Q: What does r²SCAN give for Cr1 Fe3 O6 (No. 146) (remark: doubtful: it includes the strain energy of another functional's geometry)?
A: The ΔHf is -1.9 eV/atom.

Task: estimate the GGA-PBEsol result for Ir4 Ta1 Ti1 (No. 216).
Answer: ΔHf -0.3 eV/atom